## zinc silicon nitride (ZnSiN2) in P21/c
HSE06@PBE results
computed min. direct gap: 4.601 eV

## Ge2CO6 in C2
DFT (r2SCAN) results
computed min. direct gap: 4.501 eV

## TlNaF2 in R-3m
DFT (PBEsol) results
computed min. direct gap: 2.749 eV

## ordered In0.5Al0.5Sb in P-4m2
GW (G0W0 from LDA) results
computed min. direct gap: 1.278 eV